Calculated properties

| crystal | space group | case | functional | remark | result |
|---|---|---|---|---|---|
| La₂FeGa₁₀ | Fmmm | Si dopant on a Ga site (Si_Ga) (site 2 of 4), substitution level 1/20 | PBEsol | not the ground state | mean density of states in a window of roughly ±0.4 eV centred on EF 0.444 states/eV per atom; near-EF spin polarization -33.41 %; net μ_spin per cell 1.566 μ_B; largest local magnetic moment (spin contribution) 0.904 μ_B |
| Ti₂CrTa₃C₆ | C2/m | neutral vacancy on the Ta sublattice (V_Ta) (site 1 of 2), 24 atoms per supercell | vdW-DF-cx | - | mean density of states in a window of roughly ±0.4 eV centred on EF 0.362 states/eV per atom; near-EF spin polarization 11.82 %; net μ_spin per cell 1.429 μ_B; largest local magnetic moment (spin contribution) 0.957 μ_B |
| Pt₂NiGa | P4/mmm | neutral vacancy on the Pt sublattice (V_Pt), 32 atoms per supercell | PBEsol | - | mean density of states in a window of roughly ±0.4 eV centred on EF 0.874 states/eV per atom |
| La₂Pt₂In | P4/mbm | - | WC+SOC | - | mean density of states in a window of roughly ±0.4 eV centred on EF 0.647 states/eV per atom |